Computed values

Compound; Case; Functional; Remark; Effective correlation energy U_eff [eV]
interstitial O in amorphous InGaZnO4 of low density (5.24 g/cm³); at a site where it rests at charge 0 as a peroxide ion, with O bonded to Ga at 1.86 Å, In at 2.18 Å, and O bonded to Zn at 2.02 Å, In at 2.18 Å; HSE06; "a learned potential made the glass; not checked against measurements, and a related check on crystals missed; a single hole may be bound too weakly; one site in one model"; -0.77